Q: What does DFT (r2SCAN) give for InPO4 in Cmmm (+3.6% shear strain between [010] and [100])?
A: The strain-induced change in total energy is 1.833 meV/atom and the shear stress is 1.706 GPa.